Within DFT (r2SCAN), interstitial H at the coincidence interface of tetragonal MoSi2(110) with bcc Ta(110) (1.06 nm² of interface per solute atom, supercell with 3:7 surface cells, rotation angle 24.7°, in-plane strains in Ta of 1.4% and -3.1%) (remark: not checked against measurements; an idealized interface, with no sites tried inside the Ta; the conductor would break within itself first) is found to have an interstitial-solute segregation energy to the MoSi2 fracture surface from bulk MoSi2 (negative for favorable segregation) of -1.58 eV. interstitial B at the coincidence interface of tetragonal MoSi2(110) with N-terminated TiN(111) (one solute atom per 0.71 nm², matched at 4:9 surface cells, rotated by 0.1°, TiN strained by 0.9% and 0.6%) was studied in DFT (r2SCAN) (remark: not checked against measurements; an idealized interface, with no sites tried inside the TiN; the fracture surfaces are metastable), where its interstitial-solute segregation energy to the MoSi2 fracture surface from bulk MoSi2 (negative for favorable segregation) equals -2.32 eV.